Calculated properties

Crystal & Space group & Case & Theory & Remark & E_form [eV/atom] & expt. \\
\hline
lanthanum sulfide (La2S3) & Fddd & - & r²SCAN & - & -2.4 & La2S3 (phase not stated): formation enthalpy -306.8 kcal/mol (298 K) \\
BeZn2Te3 & Imm2 & - & SevenNet-0 (machine-learned potential) & - & -0.4 & - \\
Sc3CuZnCd2Si2 & Amm2 & - & WC & doubtful: it includes the strain energy of another functional's geometry & -0.5 & - \\
ordered RuGe0.25Si0.75 & P4/mmm & - & r²SCAN & - & -0.5 & - \\
ZrNb4VIr2 & P-4m2 & - & MS1 & doubtful: it includes the strain energy of another functional's geometry & -0.4 & - \\
LaZn2GaGe & Imm2 & - & OFR2 & doubtful: it includes the strain energy of another functional's geometry & -0.5 & - \\
Pd5Ni4 & Immm & - & MACE-MPA-0 (machine-learned potential) & - & 0.0 & - \\
Rb3NbSeSTe2 & Cm & - & LDA & - & -1.0 & - \\
ZrCuGe & P4/nmm & - & r²SCAN & - & -0.6 & - \\
TaPtCuZn & F-43m & - & LDA & doubtful: it includes the strain energy of another functional's geometry & -0.3 & - \\
CoPtNi2 & I-4m2 & - & HSE & doubtful: it includes the strain energy of another functional's geometry & -0.3 & - \\
WSi2O6 & C2/c & - & LDA & doubtful: it includes the strain energy of another functional's geometry & -2.8 & - \\
SrLaCu2As2 & P-3m1 & - & GGA-PBEsol & - & -0.9 & - \\
HfScZr6Sb4P4 & Cm & - & r2SCAN+SOC & doubtful: it includes the strain energy of another functional's geometry & -1.3 & - \\
Co4Ni & Immm & - & r²SCAN & doubtful: it includes the strain energy of another functional's geometry & 0.0 & - \\
YAgSe2 & P-421m & - & GGA-PBEsol & - & -1.2 & - \\
MgNb2S4 & Pnnm & - & MACE-MPA-0 (machine-learned potential) & - & -1.3 & - \\
Ca4CuNi3Si8 & C2/m & - & r²SCAN & - & -0.5 & - \\
ordered Hf1.5Zr0.5Al & P-3m1 & - & LDA & - & -0.3 & - \\
K2TeBr4 & I4/mmm & - & TM & - & -1.3 & - \\
Au6GeBi2 & P-3m1 & - & SCAN+rVV10 & doubtful: it includes the strain energy of another functional's geometry & 0.1 & - \\
CoNi3In12 & Amm2 & - & GGA-PBEsol & - & -0.1 & - \\
Ba2NbSnO6 & Fm-3m & - & r²SCAN & - & -2.8 & - \\
Li3ClI2 & Imm2 & - & revTPSS & doubtful: it includes the strain energy of another functional's geometry & -1.5 & - \\
FePtPd6Ni8 & Cmmm & - & HSE & doubtful: it includes the strain energy of another functional's geometry & -0.3 & - \\
NaInSe2 & R-3m & - & r²SCAN & - & -1.0 & - \\
PdBr3 & C2/m & 2D sheet, thickness 1 layer & r2SCAN+D3(BJ)-ATM & - & -0.4 & - \\
Y2Sc2AlN5 & C2/m & - & PET-OMAD-S (machine-learned potential) & - & -1.7 & - \\
HfPd2Si2 & I4/mmm & - & LDA & doubtful: it includes the strain energy of another functional's geometry & -0.8 & - \\
Cs3K3TeS2Se3 & R3 & - & SevenNet-0 (machine-learned potential) & - & -1.0 & - \\
Ta4IrPdNi2Si8 & Cm & - & r²SCAN & - & -0.4 & - \\
Ca3Zn2Ga & P-3m1 & - & r²SCAN & doubtful: it includes the strain energy of another functional's geometry & -0.3 & - \\